Computed values

compound	system	method	remark	result
reaction Al(hfac)Cl* → AlCl* + hfac* on Al/Cu-terminated η2-CuAl(001) (axes b < c < a)	hfac: hexafluoroacetylacetonate	harmonic transition-state theory on RPBE//rev-vdW-DF2	the saddle has no imaginary mode on a rigid slab; the barrier may be too low, as DFT didn't follow the whole path	log10 of the forward rate constant in s⁻¹ (200 °C) -1.4; log10 of the forward rate constant in s⁻¹ (300 °C) 1.2; log10 of the forward rate constant in s⁻¹ (400 °C) 3.1; log10 of the backward rate constant in s⁻¹ (300 °C, per site at unit coverages) 8.4
(CH₃)₂NNH₂(a) → N(CH₃)₂(a) + NH₂(a) on chlorine-precovered ruthenium (0001) at 5.9 Cl nm⁻²	surface cell area 1.02 nm²	harmonic transition-state theory on rev-vdW-DF2	this method missed its lab check on clean surfaces' barriers; may be too fast, as any rise to the separated fragments isn't counted	log10 of the forward rate constant in s⁻¹ (200 °C) 6.6; log10 of the forward rate constant in s⁻¹ (300 °C) 7.6; log10 of the forward rate constant in s⁻¹ (400 °C) 8.3
loss of one H atom from adsorbed CH₂NC(CH₃)NCH to the Al/Ru-terminated RuAl(110) surface, leaving CHNC(CH₃)NCH* and H*	-	harmonic transition-state theory on RPBE//rev-vdW-DF2	-	log10 of the forward rate constant in s⁻¹ (200 °C) 12.0; log10 of the forward rate constant in s⁻¹ (300 °C) 12.2; log10 of the forward rate constant in s⁻¹ (400 °C) 12.4; log10 of the backward rate constant in s⁻¹ (300 °C, per site at unit coverages) 8.3
H₂* + I* → HI* + H* step on Al/Sc-terminated Al₃Sc(111) bearing an I precoverage of 6.0 atoms per nm²	surface cell area 1.16 nm²	harmonic transition-state theory on r2SCAN+rVV10//rev-vdW-DF2	the same calculation in rev-vdW-DF2 missed its lab check on clean surfaces' barriers; the barrier may be too high, as the path starts above the reactants' lowest state	log10 of the forward rate constant in s⁻¹ (200 °C, per site at unit coverages) -1.4; log10 of the forward rate constant in s⁻¹ (300 °C, per site at unit coverages) 0.5; log10 of the forward rate constant in s⁻¹ (400 °C, per site at unit coverages) 1.7; log10 of the backward rate constant in s⁻¹ (300 °C, per site at unit coverages) 8.5
elementary step *HCO → *CH + *O on the Si/Ti-terminated (131) facet of TiSi₂ (C54 structure, a < b < c)	-	harmonic transition-state theory on optB88-vdW//rev-vdW-DF2	the same calculation in rev-vdW-DF2 missed its lab check on barriers	log10 of the forward rate constant in s⁻¹ (200 °C) 4.7; log10 of the forward rate constant in s⁻¹ (300 °C) 6.2; log10 of the forward rate constant in s⁻¹ (400 °C) 7.2; log10 of the backward rate constant in s⁻¹ (300 °C, per site at unit coverages) -8.3
the reaction SiH3N(C(CH3)(NCH(CH3)2))(CH(CH3)2)* → SiH2N(C(CH3)(NCH(CH3)2))(CH(CH3)2)* + H* on Co/Si-terminated CoSi2(110)	-	harmonic transition-state theory on optB88-vdW//rev-vdW-DF2	the same calculation in rev-vdW-DF2 missed its lab check on barriers; a lower, chelated state may have been missed; it probably has a faster way to split	log10 of the forward rate constant in s⁻¹ (200 °C) 9.2; log10 of the forward rate constant in s⁻¹ (300 °C) 10.1; log10 of the forward rate constant in s⁻¹ (400 °C) 10.8
reaction NiI* → Ni* + I* on Ni/Si-terminated NiSi(010) (axes b < a < c)	-	harmonic transition-state theory on rev-vdW-DF2	this method missed its lab check on barriers	log10 of the forward rate constant in s⁻¹ (200 °C) 9.3; log10 of the forward rate constant in s⁻¹ (300 °C) 9.8; log10 of the forward rate constant in s⁻¹ (400 °C) 10.2; log10 of the backward rate constant in s⁻¹ (300 °C, per site at unit coverages) 11.1
SiH₃SiH(a) → SiH₃(a) + SiH(a), Ti₅Si₃(0001), Si/Ti termination	-	harmonic transition-state theory on r2SCAN+rVV10//rev-vdW-DF2	the same calculation in rev-vdW-DF2 missed its lab check on barriers; run without spin, with rev-vdW-DF2's change with spin added; the program warned about an electronic state; an earlier saddle may be higher	log10 of the forward rate constant in s⁻¹ (200 °C) 8.9; log10 of the forward rate constant in s⁻¹ (300 °C) 9.5; log10 of the forward rate constant in s⁻¹ (400 °C) 9.9; log10 of the backward rate constant in s⁻¹ (300 °C, per site at unit coverages) -0.3
reaction Mo((CH3)3CN)2Cl2* → Mo(CH3C(CH2)(CH3)N)((CH3)3CN)Cl2* + H* on Mo(110) precovered with 3.4 C2H5 per nm²	surface cell area 1.75 nm²	harmonic transition-state theory on optB88-vdW//rev-vdW-DF2	the same calculation in rev-vdW-DF2 missed its lab check on clean surfaces' barriers; it may split as it lands; may be too fast, as any rise to the separated fragments isn't counted	log10 of the forward rate constant in s⁻¹ (200 °C) 4.5; log10 of the forward rate constant in s⁻¹ (300 °C) 5.9; log10 of the forward rate constant in s⁻¹ (400 °C) 6.8
reaction Al(CH3)(Cp)* → Al(Cp)* + CH3* on Al-terminated NiAl(100)	-	harmonic transition-state theory on r2SCAN+rVV10//rev-vdW-DF2	the same calculation in rev-vdW-DF2 missed its lab check on barriers; an adsorbate's ring lies on the surface, and has nearly left its metal; the saddle is mainly another motion than the bond's breaking	log10 of the forward rate constant in s⁻¹ (200 °C) 7.6; log10 of the forward rate constant in s⁻¹ (300 °C) 8.4; log10 of the forward rate constant in s⁻¹ (400 °C) 8.9; log10 of the backward rate constant in s⁻¹ (300 °C, per site at unit coverages) 4.6
Rh(hfac)(CO)₂(ads) → Rh(CF₃C(O)CC(CF₃)O)(CO)₂(ads) + H(ads) on Rh(211) bearing 5.6 Al atoms per square nanometre	1.78 nm² cell, hfac: hexafluoroacetylacetonate	harmonic transition-state theory on optB88-vdW//rev-vdW-DF2	the same calculation in rev-vdW-DF2 missed its lab check on clean surfaces' barriers; it may split as it lands; the barrier may be too low, as DFT didn't follow the whole path; may be too fast, as any rise to the separated fragments isn't counted	log10 of the forward rate constant in s⁻¹ (200 °C) -9.2; log10 of the forward rate constant in s⁻¹ (300 °C) -5.1; log10 of the forward rate constant in s⁻¹ (400 °C) -2.3
the reaction Hf(N(CH3)2)3(NH2)* → Hf(HN(CH3)2)(N(CH3)2)2(NH)* on Hf/N-terminated HfN(100)	-	harmonic transition-state theory on r2SCAN+rVV10//rev-vdW-DF2	the same calculation in rev-vdW-DF2 missed its lab check on barriers	log10 of the forward rate constant in s⁻¹ (200 °C) -2.1; log10 of the forward rate constant in s⁻¹ (300 °C) 0.6; log10 of the forward rate constant in s⁻¹ (400 °C) 2.5; log10 of the backward rate constant in s⁻¹ (300 °C) 4.9